Simulation summary

isolated neutral F–Mg atom pair, lowest electronic state found, classical scattering by the repulsive part of the potential, F striking Mg at rest, by laboratory energy / scalar-relativistic r²SCAN (remark: not checked against measurements) / nuclear stopping cross section at 178 eV: 184 eV Å² / nuclear stopping cross section at 534 eV: 268 eV Å² / nuclear stopping cross section at 1782 eV: 378 eV Å² / nuclear stopping cross section at 5345 eV: 445 eV Å²
isolated neutral Sr–La atom pair, lowest electronic state found, classical scattering by the repulsive part of the potential, Sr striking La at rest, by laboratory energy / scalar-relativistic r²SCAN (remark: not checked against measurements) / nuclear stopping cross section at 163 eV: 451 eV Å² / nuclear stopping cross section at 489 eV: 828 eV Å² / nuclear stopping cross section at 1631 eV: 1470 eV Å² / nuclear stopping cross section at 4892 eV: 2350 eV Å²
isolated neutral Mn–Tl atom pair, lowest electronic state found, classical scattering by the repulsive part of the potential, Mn striking Tl at rest, by laboratory energy / scalar-relativistic r²SCAN (remark: not checked against measurements) / nuclear stopping cross section at 127 eV: 204 eV Å² / nuclear stopping cross section at 381 eV: 376 eV Å² / nuclear stopping cross section at 1269 eV: 692 eV Å² / nuclear stopping cross section at 3806 eV: 1140 eV Å²
isolated neutral Se–Ru atom pair, lowest electronic state found, classical scattering by the repulsive part of the potential, Se striking Ru at rest, by laboratory energy / scalar-relativistic r²SCAN (remark: not checked against measurements) / nuclear stopping cross section at 178 eV: 390 eV Å² / nuclear stopping cross section at 534 eV: 760 eV Å² / nuclear stopping cross section at 1781 eV: 1370 eV Å² / nuclear stopping cross section at 5344 eV: 2180 eV Å²